{"formula": "ZrTiC2", "sg": "P4/mmm", "xc": "r²SCAN-L", "volume [Å³/atom]": 11.7}
{"formula": "Al2 La2 S1", "sg": "R-3m, No. 166", "xc": "HSE06 hybrid DFT", "volume [Å³/atom]": 25.4}